First-principles data

W(110) bonded to YVO4(110) | r2SCAN+rVV10 (remark: this method failed a lab check: a work of adhesion's change between two substrates) | work of separation: 1.69 J m⁻² | work of adhesion (lesser of the work of separation and twice the metal surface energy): 1.69 J m⁻² | wetting angle θ: 125 degrees